Calculated properties

Compound & Symmetry & Theory & Result \\
\hline
Ti$_2$Zr$_2$CN$_3$ & R$\bar{3}$m & PET-MAD-S 1.6 (machine-learned potential) & bulk modulus K 249 GPa \\
HfSi$_6$C$_7$ & Imm2 & HSE & mass per unit volume 4.664 g/cm^3; avg. NN distance r$_{NN}$ 1.895 angstrom; a-axis length 3.127 angstrom; lattice parameter b 22.34 angstrom; c 4.394 angstrom; ⟨d⟩ from the Hf site to its 4 NNs 2.127 angstrom \\